Calculated properties

AgCu2Ga (P-6m2), on the lattice of AgCu2Al | r²SCAN | mean distance to the nearest neighbour 2.600 Å | mean distance from the Ga site to its 12 nearest neighbours 2.654 Å